[r²SCAN+rVV10] polar tetragonal (P4mm) BaTiO₃(001) slab between the (001) faces of two short-circuited platinum electrodes, 25 cation planes thick, ending in TiO2, fcc Pt strained to fit the film, abrupt single-domain model, planes counted from the interface that the polarization points away from (remark: not checked against measurements): out-of-plane component of the cation–anion relative polar displacement for cation layer 19 = 0.12 Å, out-of-plane component of the cation–anion relative polar displacement for cation layer 20 = 0.10 Å, out-of-plane component of the cation–anion relative polar displacement for cation layer 21 = 0.11 Å, out-of-plane component of the cation–anion relative polar displacement for cation layer 22 = 0.09 Å, out-of-plane component of the cation–anion relative polar displacement for cation layer 23 = 0.10 Å, out-of-plane component of the cation–anion relative polar displacement for cation layer 24 = 0.06 Å